First-principles data

Calculations on RhPTe [Pbca] (at 600 K) with DFT-r2SCAN yield a frequency below which heat is carried (50%) of 76 cm-1 and a frequency below which heat is carried (90%) of 121 cm-1.